First-principles data

According to PBE, gamma′-Fe₄C (space group No. 221) (uniaxial [111] strain of +1.5%) has a net magnetic moment of 1.64 μB/atom.